First-principles data

## clean (110) surface of molybdenum, reaction Mo(PhEt)2 → Mo(PhEt)* + PhEt* (Mo(PhEt)2 = bis(ethylbenzene)molybdenum) at a full inhibitor layer of acetylacetone (enol) (bound by Hacac → C5H7O2* + ½ H2; 3.3 per nm²), supercell area of 1.54 nm²
r2SCAN+rVV10 results
remark: not checked against measurements; a structure isn't fully relaxed; from a constrained structure, not a true saddle; its electronic state is in doubt; the inhibitors move aside, over an unknown barrier
ΔE$_{TS}$ (vs. separated reactants): 8.16 eV
reaction barrier from the adsorbed state: 8.91 eV
inhibitor-induced shift in transition-state energy (inhibited minus uninhibited surface, each at its best site): 11.42 eV

## (Ca, Zr)-codoped w-AlN with Ca on 8.33% and Zr on 8.33% of cation sites, (0001) thin film under +1% biaxial strain, one quasirandom Al$_{40}$Ca$_4$Zr$_4$N$_{48}$ supercell
GGA-PBEsol results
remark: the same calculation in r2SCAN+rVV10 missed its lab check
high-frequency relative permittivity ε$_∞$ perpendicular to c: 5.13
optical dielectric constant along the c-axis: 5.40

## dimerized Si(100)-(2×1) surface saturated with one Cl atom per dimer atom, AsH3 adsorbed, supercell area 1.18 nm², p$_{gas}$ = 10 Pa
transition-state theory on rev-vdW-DF2//r2SCAN+rVV10 results
remark: not checked against measurements
log10(equilibrium coverage) of the molecularly adsorbed species at 250 °C, as a fraction of sites and with reactions neglected: -9.1

## a-In–Ga–Zn–O with cation ratio In:Ga:Zn = 2:1:2, O atom (bonded to 2 In and 2 Zn; 2.83 Å from the defect) at an O vacancy holding two H (charge 0; as two H on metals; the missing O was bonded to 1 In, 1 Ga and 2 Zn; nearest metals Zn at 2.0 Å, Zn at 2.0 Å, Ga at 2.5 Å, In at 2.8 Å and Zn at 3.1 Å)
LAK on r2SCAN geometries results
remark: such values missed their lab check; a learned potential made the glass; includes a lasting rearrangement of the glass
C_Q(¹⁷O): -2.42 MHz

## adsorbed BHOC(CF$_3$)(CHC(CF$_3$)(O)) on Cu(111)
rev-vdW-DF2 results
remark: this method missed its lab check
formation energy referenced to gas-phase BH$_3$, H$_2$O, CH$_4$, HF and H$_2$: 8.24 eV

## perovskite BaTiO3, (001) film clamped to the lattice of SrMoO3, space group Cm
r2SCAN+rVV10 results
remark: not checked against measurements
theoretical band gap: 2.42 eV

## amorphous InGaZnO4 of low density (5.24 g/cm³), O atom (bonded to 1 Ga and 2 Zn; 3.22 Å from the defect) at an O vacancy holding one H (charge -1; as H on metal; the missing O was bonded to 1 In, 1 Ga and 1 Zn; nearest metals In at 1.5 Å, Ga at 1.7 Å, Zn at 1.9 Å, Zn at 3.4 Å and Zn at 3.4 Å)
LAK on r2SCAN geometries results
remark: such values missed their lab check; a learned potential made the glass; metals trap two of the electrons, and in HSE06 such forms are almost never as stable as charge +1
C_Q(¹⁷O): 3.60 MHz

## Ce-doped monoclinic Hf$_{0.25}$Zr$_{0.75}$O$_2$ (P21/c) with 6.25% of cation sites substituted, cell and ions relaxed to zero stress, single Zr$_{23}$Hf$_7$Ce$_2$O$_{64}$ SQS cell
HSE06 on r2SCAN+rVV10 geometries results
remark: not checked against measurements
highest occupied energy level vs. that of the polar Pca2_1 polymorph, aligned on the anions: -0.01 eV
E$_{CBM}$ − E$_{CBM}$(polar Pca21 phase), aligned at the anions: 0.07 eV

## gas-phase dissociative electron attachment e⁻ + TiCpMe → TiMe⁻ + Cp
B2GP-PLYP-D3(BJ)//ωB97X-D3(BJ) results
remark: not checked against measurements
thermochemical threshold at 0 K: 3.75 eV

## α-quartz SiO$_2$ (#154), Al–vacancy defect pair (Al$_\text{Si}$–V$_\text{O}$), charge 0, spin 1/2, about C1 symmetry, nucleus: Si with 3 O at 1.60 to 1.61 Å, with the most spin
DD-PBE0 on HSE06 geometries results
remark: this charge is never the stable one; the isotropic part lacks core polarization
A$_{iso}$(²⁹Si): -722 MHz
²⁹Si anisotropic HFCC A$_{aniso}$ (A∥ = A$_{iso}$ + 2A_aniso): -46.6 MHz

## amorphous Si2N2O with 1.7 NH2, 3.4 OH and 3.4 NH per nm², reaction O-H* + MoCl5 → O-MoCl4* + HCl at a full inhibitor layer of (dimethylamino)trimethylsilane (bound by SiMe3(NMe2) + H* → SiC3H9* + C2H7N; 2.5 per nm²), less one molecule per cell,, 1.18 nm² cell
HSE06-D3(BJ)//r2SCAN+rVV10 results
remark: not checked against measurements; its edge-sharing tetrahedra may be unusually reactive; one patch of a glass that a learned potential made; the slab has a lower form
reaction energy from the separated reactants to the adsorbed products: -1.59 eV
E(separated products) − E(separated reactants): -1.15 eV

## oxygen vacancy near the a-HfO$_2$/a-SiO$_2$ interface, 5.4 Å into the amorphous SiO2 from interface 1, total charge +1, reaction: Si-H-Si → Si-Si + H on a nearby anion
r2SCAN + harmonic transition-state theory results
remark: one path at one site in one model; only H's modes are counted; no tunnelling; not checked against measurements
KIE (k$_H$/k$_D$) of the forward reaction at 125 °C: 2.3
KIE (k$_H$/k$_D$) of the forward reaction at 400 °C: 1.7
ratio of reverse rate constants for H and D, k$_r$(H)/k$_r$(D), at 125 °C: 3.1
ratio of reverse rate constants for H and D, k$_r$(H)/k$_r$(D), at 400 °C: 2.0

## gaseous LaCl2(NCO)⁻, doublet, anion of: dichloro(isocyanato)lanthanum
ωB97X-D3(BJ) results
ZPVE: 0.381 eV
minimum harmonic frequency ω$_{min}$: 23 cm⁻¹
highest harmonic frequency: 2287 cm⁻¹

## bare α-Al2O3(0001), band of the Si-O stretch of O bonded to three Al and Si (mixed with the skeletal bend at Al bonded to six O; symmetric Al-O stretch of O bonded to three Al and Si; one mode per cell) at the reacting site after the step SiMe3(NMe2) → SiMe3* + NMe2*, 1.4 nm² cell
rev-vdW-DF2 results
remark: the product may have lower forms
average interatomic distance in the bonds that stretch: 1.790 angstrom

## gas-phase dissociative ionization e⁻ + GaMe(OH2) → Ga(OH2) + CH3⁺ + 2 e⁻
CCSD(T)//ωB97X-D3(BJ) results
remark: not checked against measurements
thermochemical threshold at 0 K: 12.49 eV

## bcc Mo(110) / 3 atomic planes of Ta-terminated rock-salt TaN(111) / bcc W(110) junction, stacking sequence from the bottom, 6:5:6 surface-cell match, coherency strain at most 1.1%, relative azimuthal rotation of close-packed rows between neighbours 19° then 19°
r²SCAN results
remark: an idealized interface
d$_{int}$ (lower Mo to TaN): 2.40 angstrom
shortest Mo–N interatomic distance at the lower Mo/TaN interface: 3.67 angstrom
shortest Mo–Ta interatomic distance at the lower Mo/TaN interface: 2.62 angstrom

## a vacancy of O at the 180° domain wall on (100) in polar orthorhombic (Pca21) HfO2, with the tetragonal pattern kept and the polar layers in register, charge +2, defect at (0.25, 0.75, 0.25) of the non-polar parent's cell, 3-fold O site, one defect per 51 Å² of wall, wall moving with oxygen staying in its cation tetrahedron
r2SCAN on r2SCAN+rVV10 geometries results
remark: not checked against measurements; the defect changes its form as the wall passes; a layer can be half reversed, so the wall's places are only nominal; the wall slides freely from some places; the fixed cell favours places midway through a step; depends on the cell's width; a well on the path isn't counted; uncorrected for its images' field, which can attract the wall
E$_a$ for domain-wall motion past the defect (overall, easy direction): 0.905 eV
highest overall energy barrier for domain-wall motion past the defect in the harder direction: 0.914 eV

## BaTiO$_3$ in the perovskite structure with 1 vacant Ba site and 1 vacant O site for every 8 formula units, lowest-energy configuration found, zero stress, space group Cm, pseudocubic axes with a ≤ b ≤ c
PBEsol on r2SCAN+rVV10 geometries results
remark: not checked against measurements
average BEC of Ba along a: 2.66 e
site-averaged b-axis Born effective charge of barium: 2.66 e
mean barium Born dynamical charge along c: 2.94 e
average BEC of Ti along a: 6.49 e
site-averaged b-axis Born effective charge of titanium: 6.49 e
mean titanium Born dynamical charge along c: 5.06 e

## IrHCl⁻ formation by gas-phase elimination of atomic Cl from IrHCl$_2$⁻
ωB97M-V//ωB97X-D3(BJ) results
remark: not checked against measurements
energy change on dissociation at 0 K: 3.98 eV

## Si0.5Ge0.5(100)-(2×1), with one H on each dimer atom, then modified (added HCl: 1.6 per nm²), recoil ejection of GeH2 from the surface, kick along the outward normal to the group GeH2 as a whole, which has 1 Ge-Ge and 1 Ge-Si bonds to the surface and whose Ge lies 1.82 Å below the highest atom, 1.22 nm² cell at 0 K
RPBE on r2SCAN geometries results
remark: not checked against measurements
frozen-fragment dissociation energy for loss of neutral GeH$_2$: 3.52 eV

## single gas-phase pair of neutral Al and Mo atoms, lowest-energy state found, classical scattering from the repulsive branch, Mo incident on Al at rest, as a function of laboratory energy
scalar-relativistic r2SCAN results
remark: not checked against measurements
nuclear stopping cross-section ε$_n$ at an incident energy of 456 eV: 583 eV Å²
nuclear stopping cross-section ε$_n$ at an incident energy of 1367 eV: 1030 eV Å²
nuclear stopping cross-section ε$_n$ at an incident energy of 4556 eV: 1640 eV Å²
nuclear stopping cross-section ε$_n$ at an incident energy of 13668 eV: 2340 eV Å²

## gas-phase reaction Hf(iBu)(OMe)3 → Hf(OMe)3 + iBu
a collision-limit estimate on r2SCAN-D4//PBE0-D3(BJ) results
remark: not checked against measurements
log10(k∞,max/s⁻¹) at 200 °C: -9.0
log10(k∞,max/s⁻¹) at 300 °C: -3.6
log10(k∞,max/s⁻¹) at 400 °C: 0.2

## the aqueous cleavage of the Si-O bond of SiF3-OSiH3 (a cluster model of SiO2) by HF2⁻ with NH4⁺, 3 further explicit waters, etchant at 1 mol/L, its parts already together, associative path
ωB97M-V/SMD//B3LYP-D4 results
remark: this method missed its lab check
electronic energy of the entrance-channel complex relative to the separated-reactant asymptote: -34.7 kJ/mol
electronic energy of the first transition structure (Si–F formation accompanied by H transfer) measured from the reactants at infinite separation: -37.1 kJ/mol
electronic energy of the first intermediate (adduct) relative to the separated reactants: -84.6 kJ/mol
electronic energy of the second transition state relative to the separated reactants (Si-F forms and 3 H transfers): -63.8 kJ/mol
electronic energy of the second intermediate (adduct) relative to the isolated reactants: -115.2 kJ/mol
TS3 electronic energy (Si-O bond breaks, vs. free reactants): -85.5 kJ/mol

## rutile-structured TiO$_2$, (101) film at +2% biaxial strain, space group P1, the ideal rutile cell's axes
PBEsol on r2SCAN+rVV10 geometries results
remark: this method missed its lab check; its symmetry isn't settled
a-axis high-frequency permittivity ε$_∞$: 6.94
relative permittivity at optical frequencies for E ∥ b: 7.00
c-axis electronic dielectric constant: 8.70